First-principles data

When Ni at infinite dilution in AlB2-type magnesium diboride is calculated with r²SCAN, the heat of solution of nickel on the magnesium sublattice is 0.72 eV, the heat of solution of nickel on the magnesium sublattice at the solubility limit is 1.33 eV, the ΔV per Ni-for-Mg substitution is -5.7 Å^3 and the Ni–vacancy binding energy for Ni on the Mg site is 0.04 eV.